Computed values

With PBEsol, we obtain for LaNaSeTe (space group R-3m) an average electron effective mass of 1.60 mₑ.
With HSE06, we obtain for intermetallic Mg4CuGa (space group I422, #97) a lowest ω_opt(Γ) (< 0 if imaginary) of 117.1 cm-1.